formula & space group & case & functional & remark & formation enthalpy [eV] \\
\hline
orthorhombic Ba2Pt4Ga3Sb (barium platinum gallium antimonide) & C222 & Sb_Pt (q = 0) center (site 1 of 3), 30-atom supercell, referenced to the pure elements & rMS-RPBEl & doubtful: it includes the strain energy of another functional's geometry & 0.72 \\
Ba8Bi5Se & I-4 & neutral Ba vacancy (9-fold site), 28-atom cell, from the pure elements & PET-OMAD-S (machine-learned potential) & - & 3.29 \\
trigonal Hf5TiC6 (hafnium titanium carbide) & P-3m1 & V_C (q = 0) center (site 2 of 3), 36-atom supercell, referenced to the pure elements & r²SCAN+SOC & doubtful: it includes the strain energy of another functional's geometry & 0.93 \\
Heusler TiCu2In & Fm-3m & neutral Cu-on-Ti antisite, 32-atom cell, from the pure elements & DFT-PBEsol & - & 1.09 \\
cubic KBaTa2O6 (potassium barium tantalum oxide) & Fm-3m & K_i (q = 0) center, 30-atom supercell, referenced to the pure elements & SG4 & doubtful: it includes the strain energy of another functional's geometry & 5.84 \\
monoclinic YAgS2 (yttrium silver sulfide) & C2/m & V_Ag (q = 0) center, 32-atom supercell, referenced to the pure elements & DFT-PBEsol & - & 0.95 \\
rhombohedral AuCa2O2Br & R-3m & H_i (q = 0) center, 24-atom supercell, referenced to the pure elements & SCAN+rVV10 & doubtful: it includes the strain energy of another functional's geometry & 1.07 \\
trigonal Ba3Hf2VO9 (barium hafnium vanadium oxide) & P-3m1 & neutral vanadium-on-Hf antisite defect, 30-atom supercell, referenced to the pure elements & DFT-PBEsol & doubtful & 3.30 \\
Ge10SiC & Cm & neutral Ge vacancy (site 4 of 10), 36-atom cell, from the pure elements & DFT-HSE06 & doubtful: it includes the strain energy of another functional's geometry & 2.92 \\
tetragonal TiTaNb2N4 (titanium tantalum niobium nitride) & P4mm & V_N (q = 0) center (next to 1 Nb, 1 Ta and 4 Ti), 32-atom supercell, referenced to the pure elements & r²SCAN+SOC & - & 2.65 \\
NaBa3Ta2O9 & P-3m1 & neutral Na-on-Ba antisite (site 1 of 2), 30-atom cell, from the pure elements & SCAN & doubtful: it includes the strain energy of another functional's geometry & 5.64 \\
tetragonal Ni8Sb (nickel antimonide) & I4/mmm & V_Ni (q = 0) center (next to 10 Ni and 2 Sb), 27-atom supercell, Ni-rich conditions & DFT-HSE06 & doubtful: it includes the strain energy of another functional's geometry & 0.59 \\
tetragonal Pd2CuSn intermetallic & P4/mmm & Sn_Cu (q = 0) center, 32-atom supercell, referenced to the pure elements & PET-OMat-S (machine-learned potential) & - & 0.86 \\
trigonal TaMo2 intermetallic & P-3m1 & B_i (q = 0) center, 36-atom supercell, Mo-rich conditions & DFT-HSE06 & doubtful: it includes the strain energy of another functional's geometry & 0.97 \\
monoclinic Al7As4Sb3 & Cm & Sb_As (q = 0) center (site 1 of 4), 28-atom supercell, referenced to the pure elements & rSCAN & doubtful: it includes the strain energy of another functional's geometry & 0.75 \\
Ti2Cr2C3N & R-3m & neutral Ti vacancy, 32-atom cell, from the pure elements & DFT-HSE06 & doubtful: it includes the strain energy of another functional's geometry & -0.81 \\
tetragonal NiCu2Si (nickel copper silicide) & I-4m2 & Cu_Ni (q = 0) center, 32-atom supercell, referenced to the pure elements & DFT-PBEsol & - & 0.56 \\
tetragonal CaPtN (calcium platinum nitride) & P4_2/mmc & N_i (q = 0) center, 24-atom supercell, referenced to the pure elements & DFT (LDA) & doubtful: it includes the strain energy of another functional's geometry & 1.03 \\
orthorhombic MgCd2HgTe4 (magnesium cadmium mercury telluride) & Amm2 & V_Te (q = 0) center (next to 2 Cd and 2 Hg), 32-atom supercell, referenced to the pure elements & DFT-HSE06 & doubtful: it includes the strain energy of another functional's geometry & 1.97 \\
monoclinic Ba2Zr6O13 (barium zirconium oxide) & C2/m & V_Ba (q = 0) center, 42-atom supercell, referenced to the pure elements & DFT-PBEsol & - & 1.42 \\
Ga4Al4AsSb7 & P1 & neutral Ga-on-Al antisite (site 4 of 4), 32-atom cell, from the pure elements & DFT-r2SCAN & - & 0.15 \\
tetragonal LaSnSe (lanthanum tin selenide) & I4/mmm & Se_Sn (q = 0) center, 30-atom supercell, referenced to the pure elements & PET-OMAD-S (machine-learned potential) & - & -0.93 \\
monoclinic NiNb2S6 (nickel niobium sulfide) & C2/m & V_Nb (q = 0) center, 27-atom supercell, referenced to the pure elements & vdW-DF-cx & doubtful: it includes the strain energy of another functional's geometry & 6.58 \\
trigonal Cd5Zn3S8 (cadmium zinc sulfide) & P3m1 & V_Zn (q = 0) center (site 2 of 3), 48-atom supercell, referenced to the pure elements & DFT-r2SCAN & - & 4.66 \\
tetragonal Ca2Cu3ZnGe4 (calcium copper zinc germanide) & P-4m2 & V_Ca (q = 0) center, 30-atom supercell, referenced to the pure elements & DFT-r2SCAN & - & 3.61 \\
monoclinic In5Al3Sb8 (indium aluminum antimonide) & Pm & V_In (q = 0) center (site 4 of 5), 32-atom supercell, referenced to the pure elements & DFT-HSE06 & doubtful: it includes the strain energy of another functional's geometry & 3.26 \\
Mg5Ag6Al & C2/m & neutral Mg vacancy (site 1 of 3), 24-atom cell, from the pure elements & DFT-PBEsol & - & 1.42 \\
monoclinic Sc4GeS2 & P2_1/m & V_Sc (q = 0) center (next to 2 Ge, 3 S and 1 Sc), 28-atom supercell, referenced to the pure elements & PET-OMat-S (machine-learned potential) & - & 1.99 \\
cubic K2TiRuO6 (potassium titanium ruthenium oxide) & Fm-3m & V_Ti (q = 0) center, 40-atom supercell, referenced to the pure elements & DFT-r2SCAN & - & 11.10 \\
rhombohedral Hf3Ru4Al intermetallic & R-3m & V_Ru (q = 0) center (14-fold site), 32-atom supercell, referenced to the pure elements & DFT-r2SCAN & - & 2.77 \\
trigonal Ga2In2PSb3 & P3m1 & V_P (q = 0) center, 32-atom supercell, referenced to the pure elements & PET-OMat-S (machine-learned potential) & - & 2.15 \\
cubic Zr4As3 (zirconium arsenide) & I-43d & Zr_i (q = 0) center, 28-atom supercell, Zr-rich conditions & DFT-PBEsol & - & 4.85 \\